Simulation summary

| Crystal | Symmetry | Theory | Remark | Result |
|---|---|---|---|---|
| LuGaO3 | Pm-3m | BEEF-vdW | - | orientationally averaged effective hole mass (harmonic average) 0.832 m₀; modulus of rigidity (Hill average) 98.13 GPa; Young's modulus (Voigt–Reuss–Hill average) 250.0 GPa; elastic stiffness coefficient c11 328.9 GPa; elastic stiffness coefficient c12 111.8 GPa |
| C16H20Te2 | P-1, No. 2 | rVV10 | - | orientationally averaged effective hole mass (harmonic average) 3.469 m₀; modulus of rigidity (Hill average) 3.87 GPa; Young's modulus (Voigt–Reuss–Hill average) 10.54 GPa; Poisson's ratio (Hill) 0.362 |
| ordered Al0.5Ga0.5Se | Cm, No. 8 | HLE17 | - | orientationally averaged effective hole mass (harmonic average) 0.604 m₀ |
| CsSiN | P4/nmm, No. 129 | r2SCAN+SOC | doubtful | orientationally averaged effective hole mass (harmonic average) 2.250 m₀ |